At the r2SCAN molecular dynamics level, one impact of a neutral 50 eV Ar atom on amorphous SiO₂ with free OH at a surface density of 1.4 groups/nm² (30° off-normal incidence, trajectory 1.65 Å from O 0.6 Å beneath the top and 1.90 Å from Si 1.2 Å beneath the top, 0 K substrate, at the instant the projectile feels the largest force) (remark: one trajectory, not a mean; a learned potential made the glass) shows a F_projectile of 51.2 eV/Å, a projectile–Si nearest-neighbor distance of 1.48 Å, a projectile depth below the topmost host atom (negative if above) of 3.93 Å and a kinetic energy (KE) of the impinging particle of 15.51 eV.

At the HSE06 level, a Zr-for-Hf substitution next to an Y-for-Hf substitution in monoclinic HfO₂ (charge 0, spin 1/2, about C1 symmetry, nucleus: O with 3 Hf at 2.04 to 2.16 Å, 2.74 Å from the atom with the most spin) shows a ¹⁷O HFC principal value Aii (lowest in magnitude) of 0.15 MHz, an intermediate-magnitude principal value of the ¹⁷O hyperfine tensor of -0.22 MHz, a principal component of A(¹⁷O) with the largest absolute value of -32.7 MHz and a core correction A1c to the ¹⁷O Fermi-contact hyperfine coupling of 9.14 MHz.

At the r²SCAN level, wurtzite AlN with Zn on 4.17% of the cation sites and Ge on 4.17% of the cation sites (stress-free, one quasi-random Al44Zn2Ge2N48 cell, lowest unconstrained path found for polarization reversal in 48 formula units) (remark: not checked against measurements) shows a ΔEsw (switching barrier) of 90.3 meV per formula unit.

At the PW6B95-D3(BJ)//ωB97X-D3(BJ) level, the reactant complex of the gas-phase ligand exchange Ti(CH3)2Cp2 + Zn(C2H5)2 → Ti(C2H5)(CH3)Cp2 + Zn(C2H5)(CH3) (singlet) (remark: not checked against measurements) shows a 298 K enthalpy referenced to the isolated reactants of -27.8 kJ/mol.

At the r2SCAN+rVV10//rev-vdW-DF2 level, cleavage of SiH₂I₂* into SiHI₂* and H* on CsCl-structured RuSi(110) with Ru/Si termination and 7.2 preadsorbed Cl per nm² (0.97 nm² surface supercell) (remark: the same calculation in rev-vdW-DF2 missed its lab check on clean surfaces' barriers; the surface itself rearranges; the layer rearranges into a higher form than its reference, and a lower one may exist; it binds differently on the clean surface; the clean surface's value is doubtful) shows a change in apparent activation energy relative to the clean surface, both measured from the gas phase of 2.00 eV.

At the harmonic transition-state theory on RPBE//rev-vdW-DF2 level, the reaction HCHO* → CH2* + O* on Ru(0001) precovered with 1.9 (EtCp) per nm² (1.59 nm² cell) shows a log10 of the forward rate constant in s⁻¹ at 200 °C of 2.1, a log10 of the forward rate constant in s⁻¹ at 300 °C of 4.1 and a log10 of the forward rate constant in s⁻¹ at 400 °C of 5.5.

According to HSE06+D3(BJ), an O dangling bond (backed by one Si) with added H near the interface of amorphous SiO2 on monolayer MoS2 (0.5 Å into the a-SiO₂ from interface 1) (remark: one site in one model; includes a wider rearrangement of the stack; the defect moves or rebonds away from this site; a lower structure may be missing; this method missed its lab check) has a binding energy (positive if bound) relative to interstitial H 5.1 Å into the amorphous SiO2 (Fermi level at the VBM of monolayer MoS2) of 1.44 eV.

At the PBEsol on HSE06 geometries level, P on In's site in zinc-blende InP (F-43m) (charge +1, spin 1/2, about C3v symmetry, nucleus: In with 4 P at 2.56 Å, 6.46 Å from the atom with the most spin, mean of 3 alike) (remark: its structure isn't quite that of the measured centre) shows a Voronoi spin population of the atom of 0.006 electrons.

At the HISS + one-dimensional multiphonon theory with HSE06 coupling level, a N-for-O substitution in anatase TiO₂ (I4₁/amd) (total spin moment of 1 μB in the +2 charge state and 0 μB in the +1 charge state, with a metastable structure in the +2 charge state) (remark: one charge is never the lowest (negative U); other routes probably dominate; such values missed their lab check badly, and real capture can be far faster) shows a direct multiphonon electron capture cross-section at 300 K, charge state +2 of 1e-16 cm².

According to PBEsol at r2SCAN's lattice, Al on La's site next to N on O's site in hexagonal La2O3 (P-3m1) (charge -1, at a 4-fold site of O, C1 but nearly Cs symmetry, local vibrational mode: the 3rd highest of 4) (remark: its lab check passed, but had no case like this) has a harmonic wavenumber of 602 1/cm.

According to r2SCAN+rVV10, the Pt_2 cluster on W(110) with a 1/2 ML (2×1) O overlayer in threefold hollows (minimum-energy surface-parallel geometry) has a shortest Pt-Pt internuclear distance in the cluster of 2.82 Å, a nearest-neighbor distance to a surface W atom of 2.55 Å, a total Bader charge of the cluster of -1.06 e, a total Hirshfeld spin moment of the cluster of 0.0 Bohr magnetons and an energy to detach the cluster from the support with its shape held frozen (positive if bound) of 9.45 eV.

According to LAK on r2SCAN geometries, an O atom (bonded to 3 In; 3.73 Å from the defect) at interstitial H (charge +1; as a hydroxyl; nearest metals Ga at 2.3 Å, In at 2.6 Å, In at 2.7 Å, In at 2.9 Å and In at 2.9 Å) in amorphous multicomponent oxide with In, Ga and Zn cations in a mole ratio of 2:3:1 (remark: such values missed their lab check; a learned potential made the glass) has an oxygen-17 quadrupolar coupling C_Q of 5.39 MHz.